an extra Cu atom in amorphous Zr2Al2O7 (mean over cells' lowest sites) was studied in PBEsol on r²SCAN geometries (remark: not checked against measurements; a learned potential made the glass; charge or spin leaves the guest in some cells), where its transition level above valence band (+1/-1) equals 2.98 eV. Within r2SCAN, a Ga atom (bonded to 4 O; 2.32 Å from the defect) at interstitial H (charge +1; as a hydroxyl; nearest metals Ga at 2.3 Å, Zn at 2.4 Å, Zn at 2.5 Å, Ga at 2.6 Å and Zn at 3.2 Å) in a-InGaZnO<sub>4</sub> model prepared by cooling at 3 K/ps (remark: such values missed their lab check; a learned potential made the glass) is found to have a quadrupole coupling C_Q of ⁷¹Ga of 11.1 MHz and a field-gradient asymmetry η of 0.86. The etch step (*O)3Si(OH) + COF2(g) → (*O)3SiF + COF(OH)(g) (COF2 replacing OH) on hydroxylated α-cristobalite SiO<sub>2</sub>(101) surface with a single-silanol density of 4.9 OH/nm² (1.63 nm² surface cell) was studied in transition-state theory on ωB97M-V//r²SCAN+rVV10 with a CCSD(T) cluster correction (remark: r2SCAN+rVV10 missed its lab check on barriers), where its log10 of the rate of crossing the barrier in s⁻¹ (from the gas at 1 Torr, per free site, 25 °C) equals -17.5, its log10 of the rate of crossing the barrier in s⁻¹ (from the gas at 1 Torr, per free site, 250 °C) equals -10.1, its log10 of the rate of crossing the barrier in s⁻¹ (from the gas at 1 Torr, per free site, 600 °C) equals -5.9, its log10 of the rate constant of crossing the barrier in s⁻¹ (from the adsorbed state, 25 °C) equals -12.7, its log10 of the rate constant of crossing the barrier in s⁻¹ (from the adsorbed state, 250 °C) equals -2.6 and its log10 of the rate constant of crossing the barrier in s⁻¹ (from the adsorbed state, 600 °C) equals 2.7. Within PBEsol (partly with r²SCAN force constants) + T-matrix and Boltzmann transport, substitutional As on the Ga site in α-gallium oxide in R-3c (defects of charge +2 at 1 × 10²⁰ cm⁻³, no scattering by free electrons or holes) (remark: the same calculation in r2SCAN missed its lab check on dopants that give free carriers; the defect's scattering is probably a little low) is found to have a mean phonon-defect scattering rate (1.5 THz) of 0.51 ns⁻¹, a mean phonon-defect scattering rate (2 THz) of 2.1 ns⁻¹, a mean phonon-defect scattering rate (3 THz) of 25 ns⁻¹, a mean phonon-defect scattering rate (4 THz) of 55 ns⁻¹, a mean phonon-defect scattering rate (6 THz) of 53 ns⁻¹ and a mean phonon-defect scattering rate (8 THz) of 88 ns⁻¹. one phosphorus atom replacing aluminum in the uppermost plane of the aluminum-terminated (001) face of theta-CuAl<sub>2</sub> was studied in RPBE on rescaled rev-vdW-DF2 geometries (remark: the same calculation in rev-vdW-DF2 missed its lab check on pure metals), where its substitution energy (P taken from gaseous PH3 minus 3/2 H2, Al returned to solid Al) equals 0.07 eV and its segregation energy (from the like site 4.7 Å deep, negative if this site is favored) equals -0.74 eV. Within PBEsol, interstitial H diffusion in ferroelectric orthorhombic hafnium oxide (path: the lowest for long-range travel along one line, charge -1) (remark: not checked against measurements) is found to have a lowest principal value of the saddle's elastic dipole less the ground state's orientation average (positive if it expands the crystal) of -13.6 eV, a middle principal value of the saddle's elastic dipole less the ground state's orientation average (positive if it expands the crystal) of -1.6 eV and a highest principal value of the saddle's elastic dipole less the ground state's orientation average (positive if it expands the crystal) of 5.7 eV. the gas-phase reaction ZnEt2(NHMe2) → ZnEt2 + HNMe2 was studied in PBE0-D3(BJ) (remark: not checked against measurements), where its bond dissociation enthalpy at 298 K equals 41.4 kJ/mol and its reaction entropy at 298 K and 1 bar equals 161 J/(mol K). The reaction O-[C3H9Si]* + HfCl4 → O-HfCl3* + [C3H9Si]Cl at a full inhibitor layer of (dimethylamino)trimethylsilane (bound by SiMe3(NMe2) + H* → SiC3H9* + C2H7N; 2.7 per nm²) on a-Al<sub>2</sub>O<sub>3</sub> with an OH site density of 7.2 sites/nm² (in-plane cell area 1.11 nm², pressure of the gas 10 Pa) was studied in transition-state theory on r²SCAN+rVV10 (remark: not checked against measurements; one patch of a glass that a learned potential made; the slab has a lower form; with estimated vibrations), where its log10 of the prefactor of the reaction from the adsorbed state in s⁻¹ (250 °C) equals 13.1 and its log10 of the rate constant of the reaction from the adsorbed state in s⁻¹ (250 °C) equals 0.8. Substitutional O on the Se site adjacent to a W vacancy defect in 2H-tungsten diselenide (2H polytype, at the measured lattice, charge -2, atom: Se with 2 W at 2.47 to 2.52 Å, 2.5 Å from the defect) was studied in HSE06 ΔSCF on r²SCAN geometries (remark: such values missed their lab check, which had only other elements; the ground state's spin is unsure), where its core-level Se 3d binding-energy shift (relative to the perfect crystal) equals -1.88 eV. The reaction [C2H3O2]* + Ru(tmm)(CO)3 → [C2H3O2]Ru(tmm)(CO)2* + CO (Ru(tmm)(CO)3 = tricarbonyl(trimethylenemethane)ruthenium) at a full inhibitor layer of acetic acid (bound by AcOH + NH2* → C2H3O2* + NH3; 4.3 per nm²), less one molecule per cell, on a-Si<sub>3</sub>N<sub>4</sub> with an areal density of 4.3 per nm² for NH<sub>2</sub> and 4.3 per nm² for NH (in-plane cell area 1.16 nm², pressure of the gas 10 Pa) was studied in transition-state theory on optB88-vdW//r²SCAN+rVV10 (remark: not checked against measurements; an unconfirmed saddle; its edge-sharing tetrahedra may be unusually reactive; one patch of a glass that a learned potential made; the slab has a lower form; with estimated vibrations), where its log10 of the rate constant of the reaction from the adsorbed state in s⁻¹ (250 °C) equals -2.2. interstitial O in amorphous In-Ga oxide (In:Ga = 1:1) (at a site where it rests at charge 0 as a peroxide ion, with O bonded to Ga at 1.89 Å, In at 2.21 Å, and O bonded to In at 2.15 Å, Ga at 2.27 Å, In at 2.37 Å) was studied in DD-PBE0 (remark: a learned potential made the glass; not checked against measurements, and a related check on crystals missed; one site in one model), where its transition level below conduction band (0/-2) equals 1.34 eV and its transition level above valence band (0/-2) equals 2.17 eV. Within r2SCAN, B on Si's site next to Zn on Si's site in diamond cubic Si in Fd-3m (in its lowest form at each charge) (remark: the spin is unsure) is found to have a relaxation volume (charge 0) of -9.4 Å³, a slope of the formation energy with tensile biaxial strain in the (001) plane (charge 0, minimum over orientations) of 35 meV/%, a slope of the formation energy with tensile biaxial strain in the (001) plane (charge 0, maximum over orientations) of 90 meV/%, a slope of the formation energy with tensile strain under uniaxial stress along [110] (charge 0, minimum over orientations) of -20 meV/% and a slope of the formation energy with tensile strain under uniaxial stress along [110] (charge 0, maximum over orientations) of 47 meV/%. A freestanding (110) thin film (t = 1.71 nm) of nickel disilicide in Fm-3m (9-atomic-layer film with current flowing along [1-10] at 300 K) was studied in r2SCAN (remark: not checked against measurements), where its ballistic conductance per width equals 9.23 G₀/nm, its ballistic conductance per cross-sectional area equals 0.417 ×10¹⁵ S/m², its ratio to the bulk's ballistic conductance per area equals 0.757 and its ratio to the bulk's conductivity (at the same constant relaxation time) equals 0.584. the aqueous cleavage of the Si-Si bond of SiH3-SiH3 (a cluster model of silicon) by F⁻ with NH4⁺ (3 extra explicit H2O, [preassociated etchant] = 1 M, associative mechanism) was studied in ωB97M-V/SMD//B3LYP-D4 (remark: this method missed its lab check; no saddle was found, so a constrained structure stands in for it), where its electronic energy of the second transition state relative to the separated reactants (Si-Si breaks) equals 40.6 kJ/mol and its electronic energy of the third transition state relative to the separated reactants (Si-O forms) equals 46.5 kJ/mol. Within ωB97M-V/SMD//B3LYP-D4, the first transition state in the aqueous cleavage of the Si-N bond of Si(OSiH3)2(NH2)-NHSiH3 (a cluster model of silicon oxynitride) by H3PO4 (3 further explicit waters, etchant at 1 mol/L, associative path; at this point: Si-O forms) is found to have a Si-N Wiberg bond order (bond to the leaving group) of 0.85, an intrinsic atomic orbital charge on the central Si of 1.85 e, an intrinsic atomic orbital charge on the leaving N of -1.18 e and a Si-O Wiberg bond order (forming bond) of 0.15. Within a collision-limit estimate on CCSD(T)//PBE0-D3(BJ) with Lindemann falloff, the gas-phase reaction Al(C2H5)2Cp → Al(C2H5)2 + Cp (remark: not checked against measurements) is found to have a log10 of an upper bound on the rate constant in s⁻¹ (300 °C, in 100 Pa of N2) of -10.7. The reaction Zr* + 4 F* + 3 Zn(C2H5)2(g) → Zr vacancy + ZrF(C2H5)3(g) + 3 ZnF(C2H5)(g) at a top Zr atom (originally bonded to already come out onto the surface, 6.4 Å from its site, and has 6 F) on fluorinated m-ZrO<sub>2</sub>(-111) with 18.0 F/nm² (after surface restructuring, in a cell of 1.33 nm²) was studied in rev-vdW-DF2//r²SCAN+rVV10 (remark: r2SCAN+rVV10 missed its lab check on which materials etch; the surface has many rebuilt forms, and lower ones may exist; the surface is metastable, as it has a lower form), where its overall reaction energy per atom removed equals 5.67 eV. Within B2GP-PLYP-D3(BJ)//ωB97X-D3(BJ), the gas-phase dissociation HtBu-amd → tBu-amd + H (parent molecule: N,N'-di-tert-butylacetamidine) (remark: not checked against measurements) is found to have a bond dissociation energy at 0 K of 4.22 eV. Substitutional Na on the C site in 4H-silicon carbide (4H polytype, hexagonal C site, charge state +3, Na relaxed off-center, resembling a vacancy-interstitial pair, free-carrier scattering neglected, defect concentration 1×10²⁰ cm⁻³, directionally averaged) was studied in HSE06 (partly with r²SCAN force constants) + T-matrix and Boltzmann transport (remark: the same calculation in r2SCAN missed its lab check on dopants that give free carriers; the defect's scattering is probably a little low; from a small supercell, whose images affect the defect strongly), where its lattice thermal conductivity at 300 K (with only the defect's force-constant change) equals 135 W/(m K). the CHCCHCC adsorbate on the Al/Rh-terminated RhAl(110) facet was studied in RPBE//rev-vdW-DF2 (remark: the same calculation in rev-vdW-DF2 missed its lab check), where its formation energy (against CH4(g) and H2(g)) equals 9.03 eV. Within r²SCAN+rVV10 on rev-vdW-DF2 geometries, an ordered monolayer of the amine C18H39N (R-NH2 → RNH2*, R = octadecyl) on clean monoclinic ZrO<sub>2</sub>(-111) (remark: not checked against measurements; a small difference, which magnifies errors) is found to have a reaction energy per added molecule (on going from 2.25 to 4.51 per nm², negative if favourable) of -2.2 eV. Within scalar-relativistic Hartree-Fock, an isolated pair of neutral Cs and Pb atoms (lowest electronic state found, head-on collision, by centre-of-mass energy) (remark: not checked against measurements) is found to have a distance of closest approach (at 300 eV) of 1.070 Å, a distance of closest approach (at 1000 eV) of 0.798 Å and a distance of closest approach (at 3000 eV) of 0.583 Å. Within one-shot HSE06 on r²SCAN+rVV10 orbitals and geometries, a free-standing (001) film of 6 cation layers cut from polar orthorhombic (Pca21) ZrO2 (polar axis c, 1×2 cell, with 2 × (OH⁻ added on the positive face and H⁺ added on the negative face), doped with 1 Al for Zr and 1 interstitial H per 53 Å² cell, dopants in the outermost cation layer at the polarization's positive face) (remark: the same calculation in r2SCAN+rVV10 missed its lab check) is found to have a segregation energy from the film's middle (negative if favorable) of -1.352 eV per Al. the aqueous cleavage of the Si-H bond of Si(SiH3)(NH2)(OH)-H (a cluster model of silicon with nitrogen) by OH⁻ (extra explicit waters: 3, etchant: 1 M, mechanism: associative) was studied in PBE0-D3(BJ)/SMD//B3LYP-D4 (remark: this method missed its lab check; the change with temperature is unreliable), where its log10 of the Eyring rate per bond in s⁻¹ (80 °C, 1 mol/L of etchant) equals 5.0. Within r²SCAN+rVV10 on rescaled r²SCAN geometries, F bound to the Ta vacancy in tantalum carbide in Fm-3m (remark: not checked against measurements) is found to have a log10 of the vacancies per host atom needed to trap half of the F (100 °C) of -40.4, a log10 of the vacancies per host atom needed to trap half of the F (400 °C) of -22.7 and a log10 of the vacancies per host atom needed to trap half of the F (800 °C) of -14.5. (CH3)3CNH adsorbed on Mo(111) was studied in optB88-vdW//rev-vdW-DF2 (remark: the same calculation in rev-vdW-DF2 missed its lab check), where its formation energy (against CH4(g), NH3(g) and H2(g)) equals 0.95 eV. gaseous Ti(CF3)(OMe)3⁻ (doublet, anion of: trimethoxo(trifluoromethyl)titanium) was studied in ωB97X-D3(BJ), where its largest O-Ti-O angle equals 122 degrees. Within r²SCAN+rVV10, NO on clean Si<sub>0.5</sub>Ge<sub>0.5</sub>(100)-p(2×2) with buckled dimers (intact molecule, surface coverage 0.82 nm^-2) (remark: one random arrangement of the alloy; at best metastable, as a reacted form is lower in r2SCAN+rVV10; a bond of the surface opens) is found to have a net Bader charge on the adsorbate of -2.40 e, a vacuum level shift on adsorption of 0.04 eV and a magnitude of the adsorbate's Hirshfeld spin moment of 0.00 μB. interstitial In in Si-rich a-SiN:H (13 at.% H) (defect charge +1, E<sub>F</sub> at mid-gap, mean over cells (lowest-energy site in each)) was studied in PBEsol on r²SCAN geometries (remark: not checked against measurements; the glass is a bond-switching model), where its solution energy (against bulk In) equals 1.14 eV and its solution energy (against a free In atom) equals -1.59 eV. Within LDA on rescaled PBEsol geometries, the (3 2 -1)-oriented surface of tungsten disilicide (C11b structure, unreconstructed, vicinal to (110), lowest-energy edge termination in PBEsol at midway chemical potentials, whose least coordinated atom is Si with 5 neighbours, stoichiometric) (remark: not checked against measurements) is found to have a work function of 4.69 eV. a 6-atom Mo cluster on monolayer WS2 (unreacted with the surface) was studied in rev-vdW-DF2 (remark: the same calculation in r2SCAN+rVV10 missed its lab check), where its energy of the heaped or upright form less the flat-lying form equals -2.36 eV. Within PBEsol + transition-state theory with r²SCAN vibrations, the Al adatom on Al-terminated D023 Al3Zr(001) (ideal cut, lowest-energy termination) (remark: the same calculation in r2SCAN missed its lab check on pure metals' adatoms; this ideal face wouldn't be stable in equilibrium) is found to have a log10 of the defect's own diffusion coefficient in cm²/s at 300 °C of -7.9, a log10 of the surface mass-transport diffusivity δD in cm³/s at 100 °C (stoichiometric crystal) of -21.8, a log10 of the surface mass-transport diffusivity δD in cm³/s at 300 °C (stoichiometric crystal) of -17.9 and a log10 of the surface mass-transport diffusivity δD in cm³/s at 400 °C (stoichiometric crystal) of -16.8.